Computed values

Within revPBE, CaF2-type nickel disilicide (uniaxial strain ∥ [001]: -1%) (remark: without LO-TO splitting) is found to have an ω_max(Γ) of 330 cm-1.